monoclinic Nb5In2(100) surface (No. 12), 9.9 Å slab by r2SCAN+SOC => work function φ 3.7 eV
trigonal ordered In0.5Al0.5Sb0.5As0.5(11-20) surface (No. 156), 13.0 Å slab by N12 (remark: doubtful: it includes the strain energy of another functional's geometry) => surface energy 0.4 J m⁻²
monoclinic Na2ZnPH (No. 11) by r2SCAN+rVV10 => formation energy per atom -0.4 eV/atom
monoclinic In2AlAs3 (No. 8), Ge(Al) center, site fraction 1/5 by LDA (remark: doubtful: it includes the strain energy of another functional's geometry) => substitution energy E_sub 1.4 eV
tetragonal ordered Sc0.4In0.2Al0.4N (No. 107), Ti(Sc) center (site 2 of 2), site fraction 1/10 by LDA (remark: doubtful) => net μ_spin per cell 0.333 μ_B, largest atomic spin magnetic moment 0.115 μ_B
orthorhombic Sn2ZnO3 (No. 31), ultrathin sheet, 1 monolayer by r2SCAN+D3(BJ) => cleaving energy 0.2 J m⁻²
orthorhombic Ni2Cu2AlIn2 (No. 38) by r2SCAN => In–neighbour distance averaged over the 14 closest atoms 2.837 Å
cubic TaRuCoZn (No. 216), Pt(Ru) center, site fraction 1/8 by BEEF-vdW => mean density of states in a window of roughly ±0.4 eV centred on EF 0.492 states/eV per atom
monoclinic LiSiGeAs3 (No. 9) by PBEsol => calculated bandgap energy 0.0 eV
orthorhombic ScPtGaAl(110) surface (No. 36), 11.5 Å slab by r2SCAN => surface energy 1.9 J m⁻²
Zr4MoGa3 (I4/mcm) by r2SCAN => second-order elastic constant C33 210.7 GPa, second-order elastic constant C44 30.77 GPa, ν_VRH 0.327, longitudinal wave velocity of the polycrystalline aggregate 5.179 km s⁻¹, S-wave velocity of the polycrystalline material 2.623 km s⁻¹, Debye temperature ΘD from the average sound velocity 329.6 K
Rb2TiF5 (Immm) by SevenNet-l3i5 (machine-learned potential) (remark: without LO-TO splitting) => maximum zone-center phonon frequency (no LO-TO splitting) 486 cm-1
tetragonal ordered Hf0.2Zr0.8C (No. 139) by PBEsol (remark: without LO-TO splitting) => maximum zone-center phonon frequency (no LO-TO splitting) 597 cm-1
Ag3Cu7 (P4mm) by MACE-MPA-0 (machine-learned potential) => softest optical mode frequency at q = 0 (negative if unstable) 45.68 cm-1
cubic CaMgAl4 (No. 216), Cd(Al) center, 6.25% Cd-doped by HSE06 => mean density of states in a window of roughly ±0.4 eV centred on EF 0.452 states/eV per atom
monoclinic ordered ScTa0.5Nb0.5O4 (No. 3) by HSE06 => energy at which optical absorption first reaches 10 per micrometre 5.337 eV, reflectance (589 nm) 13.71 %, real refractive index (589 nm) 2.176, extinction coefficient κ (λ = 589 nm) 0.000, real refractive index (193 nm) 2.904, extinction coefficient κ (λ = 193 nm) 0.976